Simulation summary

| Crystal | Symmetry | Case | Theory | Remark | Lowest of the three local vibrational mode energies of Br (host atoms fixed) [meV] | Br LVM energy (middle of 3 modes, fixed host) [meV] | Energy of the highest of the three local vibrational modes of Br in a frozen host lattice [meV] |
|---|---|---|---|---|---|---|---|
| Ni3Al | Pm-3m | interstitial Br, most stable site, Br next to 6 Ni, host Ni displaced off the lattice sites | r2SCAN | run without spin, though r2SCAN would give the crystal moments | 33 | 33 | 37 |